Computed values

At the HISS level, Hf$_{2}$TaS$_{2}$Se$_{4}$ (P3m1) shows a density of states within about 0.4 eV of the Fermi level of 0.207 states/eV per atom.